Simulation summary

[WC] GaIn2PSb2 (space group I-4m2), neutral Ga monovacancy, vs. pure elements, 30 atoms/cell (remark: doubtful: it includes the strain energy of another functional's geometry): defect formation enthalpy ΔH_f = 2.14 eV
[r²SCAN] GaIn3Te4 (space group Cmmm), neutral antisite Te on the Ga sublattice, vs. pure elements, 32 atoms/cell: defect formation enthalpy ΔH_f = 0.82 eV
[GGA-PBEsol] Ag4BaCa2La (space group R-3m), neutral antisite La on the Ca sublattice, vs. pure elements, 32 atoms/cell: defect formation enthalpy ΔH_f = 0.27 eV
[rMS-RPBEl] TiAlN2 (space group I-42d), neutral Al vacancy, 32-atom cell, from the pure elements (remark: doubtful: it includes the strain energy of another functional's geometry): defect formation enthalpy ΔH_f = 1.73 eV
[PET-OMAD-S (machine-learned potential)] VW7 (space group P4/mmm), neutral W monovacancy (site 2 of 4), supercell of 32 atoms, under vanadium-rich conditions: defect formation enthalpy ΔH_f = 3.80 eV
[GGA-PBEsol] BiSc2Se (space group R3m), neutral Sc monovacancy (site 2 of 2), vs. pure elements, 28 atoms/cell: defect formation enthalpy ΔH_f = 2.01 eV
[HSE] Au2Ca3Zn9 (space group C2/m), neutral interstitial Au, vs. pure elements, 28 atoms/cell (remark: doubtful: it includes the strain energy of another functional's geometry): defect formation enthalpy ΔH_f = 0.38 eV
[rVV10] S6Se2Sn3Ti (space group P3m1), neutral interstitial Li atom, vs. pure elements, 36 atoms/cell (remark: doubtful): defect formation enthalpy ΔH_f = -2.10 eV
[DFT-LDA] Cd3Pb4S5Te2 (space group P1), neutral Pb monovacancy (site 2 of 4), vs. pure elements, 28 atoms/cell (remark: doubtful: it includes the strain energy of another functional's geometry): defect formation enthalpy ΔH_f = 1.85 eV
[SevenNet-l3i5 (machine-learned potential)] CuF6Ge (space group P-1), neutral antisite Cu on the Ge sublattice, vs. pure elements, 32 atoms/cell: defect formation enthalpy ΔH_f = 5.76 eV
[PET-OMAD-S (machine-learned potential)] Ba2Sb3Sn2 (space group P-1), neutral Sb monovacancy (site 2 of 3), vs. pure elements, 28 atoms/cell: defect formation enthalpy ΔH_f = 0.30 eV
[GGA-PBEsol] Al6TiW (space group C2/m), neutral Al monovacancy (next to 8 Al, 3 Ti and 1 W), vs. pure elements, 24 atoms/cell: defect formation enthalpy ΔH_f = 2.22 eV